Computed values

the Ta-Pd-Al compound TaPd2Al (space group P4/mmm) (under biaxial strain of +1% in the (001) plane) was studied in DFT-PBEsol, where its DOS within ~0.2 eV of E_F equals 0.616 states/eV per atom, its average Fermi velocity equals 5.336 10⁵ m/s, its E_strained − E_unstrained equals 1.929 meV atom⁻¹ and its mean in-plane stress σ_∥ (positive = tensile) equals 1.964 GPa.

Within EAM (force field), the Ta-Ni compound Ta3Ni (space group P4/mmm) is found to have a Hill-averaged shear modulus G_H of 50.85 GPa, an E_Hill of 137.6 GPa, a stiffness matrix element C11 of 183.2 GPa, a stiffness matrix element C12 of 144.9 GPa, a stiffness matrix element C13 of 135.5 GPa and a stiffness matrix element C33 of 208.0 GPa.

Within DFT-PBEsol, BeHgZnS3 (space group Imm2) (+0.75% biaxial strain in the (100) plane) is found to have a softest optical mode frequency at q = 0 (negative if unstable) of 38.52 cm^-1.

ordered ZnTe0.5Se0.5 (space group Cm) was studied in Stillinger-Weber (force field), where its volume per atom equals 33.2 Å³ per atom.

Within DFT-PBEsol, In2AlGaS4 (indium aluminum gallium sulfide) (space group C2) is found to have a speed of sound (longitudinal, polycrystalline) of 3.041 km/s, a shear sound speed (polycrystalline) of 1.620 km/s and a Debye temperature derived from elastic moduli of 188.7 K.

Within DFT-r2SCAN, ordered Mg0.5Cd0.5Y (space group P4mm) is found to have a DOS within ~0.2 eV of E_F of 1.023 states/eV per atom, an average Fermi velocity of 3.638 10⁵ m/s, a directionally averaged bare plasma frequency of 4.122 eV, a Drude plasma frequency for light polarized in the basal plane of 4.477 eV, a Drude plasma frequency for light polarized along c of 3.299 eV and an orientationally averaged ρλ figure of merit of 12.91 10⁻¹⁶ Ω m².

CsLi2Sb (cesium lithium antimonide) (space group R-3m) was studied in AM05, where its calculated minimum direct band gap equals 0.666 eV.

Within EAM (force field), the Mo-Al compound Mo2Al (space group Fmmm) (remark: doubtful: it relaxed to a cell whose proportions differ from the given one's by over 8%; without LO-TO splitting) is found to have a highest optical phonon frequency at Γ of 250 cm^-1.

Li3As (lithium arsenide) (space group Pm-3n) (using the Li3P cell parameters) was studied in DFT-HSE06, where its calculated VBM–CBM gap equals 1.50 eV.

SrAgIn2Ge (strontium silver indium germanide) (space group I4mm) was studied in optB88-vdW, where its DOS within ~0.2 eV of E_F equals 0.252 states/eV per atom.

Within HISS, CaAgCuSi2 (calcium silver copper silicide) (space group I-4m2) (under 6 GPa) is found to have a softest optical mode frequency at q = 0 (negative if unstable) of 123.2 cm^-1.

Within DFT-PBEsol, WGe2 (space group I4/mmm) is found to have a softest optical mode frequency at q = 0 (negative if unstable) of 172.3 cm^-1.